Simulation summary

At the DFT-r2SCAN level, a C-on-B substitution (CB) in PdNi2B (space group Cmcm) (1 out of 6) shows a substitution energy of 1.7 eV.

At the DFT-PBEsol level, a Te-on-Se substitution (TeSe) in a sheet of Mg2SeI2 (1 out of 9) shows an electron affinity of 3.6 eV.

According to DFT (LDA), Au4Ag2Cd2Sn (space group C2/m) has a density of states within about 0.4 eV of the Fermi level of 0.305 states/eV per atom.

At the DFT-PBEsol level, a neutral U vacancy in UPdIn (space group P31m) (27-atom cell) shows a density of states within about 0.4 eV of the Fermi level of 2.125 states/eV per atom, a spin polarisation near the Fermi level of 67.46 %, a net spin moment of the cell of 17.96 μB and a largest spin moment on one atom of 2.064 μB.

According to mBEEF, the RbAgHgTe2(100) surface (space group C2/m) (slab thickness = 13.7 Å) (remark: doubtful: it includes the strain energy of another functional's geometry) has a surface energy of 0.1 J/m2.

According to r2SCAN+SOC, a neutral missing vanadium atom (Va(V)) (6-fold site) in TaV2 (space group P6_3/mmc) (Ta-rich limit, 36-atom supercell) has a formation energy of 2.6 eV.

At the HSE06+SOC level, a Se-on-S substitution (SeS) (site 5 of 6) in Cd2ZnS3 (space group Cm) (1 out of 18) shows a calculated widest gap near the Fermi level of 2.432 eV and a calculated gap between filled and empty levels of 2.432 eV.

According to MACE-MPA-0 (machine-learned potential), LiFeHfTiO6 (space group R3) has a shear modulus (Hill average) of 55.26 GPa, a Young's modulus (Hill average) of 143.6 GPa, an elastic constant C11 of 232.6 GPa, an elastic constant C12 of 101.2 GPa, an elastic constant C13 of 57.06 GPa and an elastic constant C33 of 190.1 GPa.

At the DFT-PBEsol level, PdAu8 (space group I4/mmm) shows an elastic constant C33 of 197.2 GPa, an elastic constant C44 of 41.13 GPa, a Poisson's ratio (Hill average) of 0.427, a longitudinal speed of sound in a polycrystal of 3.405 km/s, a transverse speed of sound in a polycrystal of 1.212 km/s and an elastic Debye temperature of 160.3 K.

According to DFT-r2SCAN, a neutral missing Cu atom (VCu) (site 5 of 5) in Pt2NiAgCu8 (space group P2/m) (24-atom supercell, referenced to the pure elements) has a formation energy of 1.4 eV.

At the DFT-r2SCAN level, BaSr3Zn3F14 (space group P31m) shows a volume of 14 Å³/atom.

According to DFT-PBEsol, the LaBiO2Se(010) surface (space group P2_1/m) (slab thickness = 4.1 Å) has a surface energy of 0.5 J/m2.

At the rVV10 level, GaSBr (space group Pmn21) shows a formation energy of -0.9 eV/atom.

According to BEEF-vdW, Sc5BiSe4 (space group Immm) (remark: doubtful: it includes the strain energy of another functional's geometry) has a formation energy of -1.3 eV/atom.

At the N12 level, a neutral missing Zr atom (VZr) (site 1 of 2) in Hf4Zr3N7 (space group C2/m) (42 atoms/cell) shows a density of states within about 0.4 eV of the Fermi level of 0.295 states/eV per atom.

According to WC, the GaAl4P4As(010) surface (space group Cm) (slab thickness = 5.8 Å) (remark: doubtful: it includes the strain energy of another functional's geometry) has a surface energy of 1.0 J/m2.